DFT-HSE06 gives Sr$_{3}$Ge$_{2}$N$_{2}$ [#11] (r2SCAN cell and atomic positions, with c > a > b) a ρλ product (constant mean free path, from the direction-averaged conductivity) of 51.0 ×10⁻¹⁶ Ω m².